Computed values

With r2SCAN-L, we obtain for CaLuTeSe (R3m, no. 160) (remark: doubtful: it includes the strain energy of another functional's geometry) a ΔEf of -1.7 eV atom⁻¹.